Computed values

formula  space group  system  functional  remark  result
Fr4OCl2(100) surface  No. 139  5.8 Å thin film  N12  -  VBM depth below vacuum 1.97 eV
Co4Ni  No. 87  -  rev-vdW-DF2  -  net magnetic moment μ 1.41 μ_B/atom
Cd4SSe3  No. 6  neutral cadmium self-interstitial, simulation box of 32 atoms  r²SCAN  -  total spin magnetic moment of the cell 0.073 μ_B; maximum local spin moment 0.022 μ_B
TiNbSi(10-10) surface  No. 189  5.9 Å thin film  r2SCAN+D3(BJ)  -  surface energy γ 3.10 J/m^2
Mg7Sc  Fm-3m  -  GGA-PBEsol  -  density of states within about 0.4 eV of the Fermi energy 0.741 states/eV per atom
Ta3NbTi2C6  No. 156  neutral tantalum vacancy defect (site 1 of 3), supercell size: 48 atoms, reference: pure elements  r2SCAN-L  doubtful: it includes the strain energy of another functional's geometry  defect formation energy 3.80 eV
NaAg2Cl3(100) surface  No. 139  5.8 Å thin film  r2SCAN+D4  -  surface energy γ 0.49 J/m^2
Sc4IrCu2Al  No. 166  -  GGA-PBEsol  -  density of states within about 0.4 eV of the Fermi energy 0.621 states/eV per atom